| compound | symmetry | system | theory | remark | result |
|---|---|---|---|---|---|
| corundum-type Ga₂O₃ | - | under uniaxial strain of +1% in the [0001] direction | LDA | - | reciprocal of the direction-averaged inverse hole effective mass 1.302 m_e |
| Y2ScGaN4 | R-3m | -1.5% uniaxial strain along [1-100] | PBEsol | - | reciprocal of the direction-averaged inverse hole effective mass 0.573 m_e; E_strained − E_unstrained 1.914 meV atom⁻¹; tension-positive uniaxial stress -3.253 GPa |
| LuAl3O6 | R3 | - | PBE+D3 | - | reciprocal of the direction-averaged inverse hole effective mass 2.349 m_e |
| willemite-II Si₃N₄ | - | under biaxial strain of +1% in the (001) plane | r2SCAN+rVV10 | doubtful | reciprocal of the direction-averaged inverse hole effective mass 1.326 m_e |
| Mo₂F₅ | C2/c | - | PBE | not the ground state; doubtful | reciprocal of the direction-averaged inverse hole effective mass 1.860 m_e |
| Ga2Al3Sb5 | Imm2 | -2.25% biaxial strain in the (100) plane | r²SCAN | - | reciprocal of the direction-averaged inverse hole effective mass 0.170 m_e; E_strained − E_unstrained 11.32 meV atom⁻¹; average in-plane normal stress (+ tensile, − compressive) -2.764 GPa |
| NbLaO₄ | Pmc2₁ | - | PBE | doubtful | reciprocal of the direction-averaged inverse hole effective mass 2.227 m_e |
| Sc2GaAl3N6 | P-1 | - | PBEsol | - | reciprocal of the direction-averaged inverse hole effective mass 0.367 m_e |